Calculated properties

hexagonal ZrReSi (space group P-62m) | r²SCAN | frequency of the lowest Γ-point optical mode: 138 1/cm | maximum phonon frequency ω_max at the Gamma point (no NAC): 434 1/cm
Co9Ge4H2 (space group Fmm2) | r²SCAN | atomic volume: 10.8 Å³/atom